Calculated properties

1. gas-phase reaction ZrEt4 + H2S → ZrEt3(SH) + C2H6: ωB97M(2)//PBE0-D3(BJ) (remark: not checked against measurements; the barrier from the reactants' complex may be much higher) one-step activation enthalpy at 298 K relative to the separated reactants 1.1 kJ/mol
2. amorphous Ga-Zn mixed oxide with a molar Ga-to-Zn ratio of 5:1, O atom (bonded to 2 Ga and 1 Zn; 3.90 Å from the defect) at interstitial H (charge -1; as H on metal; nearest metals Ga at 1.5 Å, Ga at 2.0 Å, Ga at 3.2 Å, Zn at 3.3 Å and Ga at 3.6 Å): LAK on r2SCAN geometries (remark: such values missed their lab check; a learned potential made the glass; usually not the lowest form at this charge; includes a lasting rearrangement of the glass) oxygen-17 quadrupolar coupling C_Q 4.12 MHz